Computed values

[HSE06 on r²SCAN geometries] amorphous In-Ga-Zn oxide (In:Ga:Zn = 3:1:1), O atom (bonded to 1 In and 2 Ga; 3.37 Å from the defect) at an O vacancy holding two H (charge 0; as two H on metals; the missing O was bonded to 1 In and 2 Ga; nearest metals Ga at 2.0 Å, Ga at 2.2 Å, In at 2.7 Å, In at 3.4 Å and In at 3.6 Å) (remark: such values missed their lab check; a learned potential made the glass): ¹⁷O NMR quadrupolar coupling parameter C_Q = 4.81 MHz